DFT results

the (110) Ti2MnIn surface (space group P4/mmm) (film 8.5 angstroms in thickness) was studied in WC, where its electron work function equals 4.15 eV. the (100) Nb3B4 surface (space group Immm) (film 7.8 angstroms in thickness) was studied in r2SCAN+SOC, where its electron work function equals 3.99 eV. Measurements on Nb3B4 (Immm) find a work function of 3.89 eV (298 K). Within vdW-DF-cx, the (010) Hf3PTe3 surface (space group P21/m) (film 9.6 angstroms in thickness) is found to have an electron work function of 4.16 eV. Within PBEsol, the (101) surface of Y3Rh2Sn (space group P4/mmm) (9.7 Å film) is found to have an electron work function of 3.36 eV.